Calculated properties

[SevenNet-0 (machine-learned potential)] trigonal CuAu2AgIn in P3m1, trigonal (remark: without LO-TO splitting): highest-frequency Γ mode without LO–TO splitting = 173 cm^-1